PBEsol ΔSCF on r2SCAN+rVV10 geometries gives a surface Hf atom (bonded to 5 O and F, and to F of the adsorbate; 3.2 Å below the adsorbate-free surface's top heavy atom) beside reacted F2 (split into 2 × F (on Hf)) on amorphous HfO2 with 6.7 F per nm² (coverage 0.84 per nm²) (remark: its lab check passed, but had no case like this; one small patch, and a learned potential made the glass; the surface is metastable, as it has a lower form; its calibration, in a metal, may not carry over; other products may be lower; less sure for a transition metal in a compound) an EB(Hf 4f7/2) (adsorbate-free surface E_vac = 0, calibrated to one experimental line) of 21.87 eV.